SnSSe (Cc), -0.8% uniaxial strain along [010] / DFT-LDA / calculated min. direct gap: 1.323 eV
CuMn4FeS8 (F-43m) / MACE-MPA-0 (machine-learned potential) / min. optical phonon freq. at Γ (imag. as negative): 99.70 cm⁻¹
HfTi2Mo3N6 (P3m1), +0.8% biaxial strain in the (0001) plane / r²SCAN / mean atomic volume: 10 Å³ per atom
InAl2GaS6 (R3), +2.4% biaxial strain in the (11-20) plane / PET-MAD-S 1.6+D3(BJ) (machine-learned potential) / mean atomic volume: 19 Å³ per atom